DFT results

At the HSE06 on r2SCAN+rVV10 geometries level, a slab model of the tetragonal Hf0.5Zr0.5O2 (110) surface (P42/nmc, free-standing, 6 cation layers) (indexed on a 3.6 × 3.6 × 5.2 Å cell, Hf and Zr in alternate planes, with 2 H2O taken up on each face per 26 Å² cell) (remark: not checked against measurements) shows an E(parent bulk) − E(monoclinic P21/c bulk) of 124.8 meV per cation.
At the HSE06 on r2SCAN+rVV10 geometries level, a slab model of the tetragonal HfO2 (001) surface (P42/nmc, free-standing, 6 cation layers) (indexed on a 3.6 × 3.6 × 5.2 Å cell, with 1 × (O replaced by 2 Cl) on each face per 25 Å² cell) (remark: not checked against measurements) shows an E(parent bulk) − E(monoclinic P21/c bulk) of 154.7 meV per cation.
According to HSE06 on r2SCAN+rVV10 geometries, a free-standing (001) film of 3 cation layers cut from polar orthorhombic (Pca21) ZrO2 (polar axis c, 1×2 cell, with 1 × (O²⁻ added on the positive face and O²⁻ taken off on the negative face) per 53 Å² cell) (remark: not checked against measurements) has an E(parent bulk) − E(monoclinic P21/c bulk) of 62.7 meV per cation.